- reaction RhCp(CO)2* → RhCp(CO)* + CO* on Rh(211) precovered with 7.9 NH per nm², supercell area of 1.78 nm²: rev-vdW-DF2 (remark: the barrier may be too high, as the path starts above the reactants' lowest state) Rh–C distance in the transition state, breaking bond 2.51 angstrom, imaginary frequency of the transition state (magnitude, rigid slab) 185 1/cm, net Bader charge of the adsorbate at the transition state -0.67 e, change in forward activation energy on including zero-point energy -0.01 eV